Computed values

r2SCAN ΔSCF on r2SCAN+rVV10 geometries predicts that a surface Ru atom (bonded to H and 9 Ru; level with the adsorbate-free surface's top heavy atom; one of 2 alike) beside reacted BuSH (split into C4H9S (on Ru) and H (on Ru)) on bare Ru(0001) (coverage 0.99 per nm²) (remark: its lab check passed, but had no case like this; other products may be lower) has a core-level Ru 3d5/2 binding energy (from the Fermi level, calibrated to one measured line) of 279.66 eV, a core-level Ru 3d5/2 binding-energy shift (relative to the substrate's own line) of -0.33 eV, an initial-state part of the Ru 3d5/2 shift (relative to the substrate's own line) of -0.26 eV and a final-state (screening) part of the Ru 3d5/2 shift (relative to the substrate's own line) of -0.07 eV.